a-InGaZnO4 (cooling rate 270 K/ps), O atom (bonded to 2 In and 2 Zn at 1.94 to 2.59 Å), pristine structure from quench run 2 by HSE06 on r²SCAN geometries (remark: such values missed their lab check; a learned potential made the glass) → quadrupole coupling C_Q of ¹⁷O 4.39 MHz